DFT results

Within PBEsol, FeIr8 [I4/mmm] (+3% biaxial strain in the (001) plane, other dimensions held) is found to have a magnetic moment per atom of 0.19 μB/atom.